Computed values

Task: estimate the LAK on r2SCAN geometries result for a Ga atom (bonded to 4 O; 2.62 Å from the defect) at interstitial H (charge -1; as a hydroxyl; nearest metals Ga at 2.3 Å, In at 2.4 Å, Ga at 2.4 Å, Ga at 2.6 Å and In at 3.0 Å) in amorphous InGaZnO4 (remark: such values missed their lab check; a learned potential made the glass; metals trap two of the electrons, and in HSE06 such forms are almost never as stable as charge +1; includes a lasting rearrangement of the glass).
Answer: nuclear quadrupole coupling constant C_Q of ⁷¹Ga 22.7 MHz